According to PET-OMat-S (machine-learned potential), KBe2BO3F2 (space group R32) (+1.6% uniaxial strain along [11-20]) has a ΔE vs. the undeformed cell of 1.791 meV atom⁻¹ and a uniaxial stress (+ tensile, − compressive) of 2.932 GPa.

At the DFT-PBE level, Ag3Ni3Sn2 (space group Pmm2) shows a mass per unit volume of 9.494 g/cm3, a ⟨dNN⟩ of 2.746 Å, a lattice constant a of 4.506 Å, a unit cell dimension b of 5.781 Å, a length of lattice vector c of 4.949 Å and a mean bond length between the Ni site and its 12 nearest neighbours of 2.825 Å.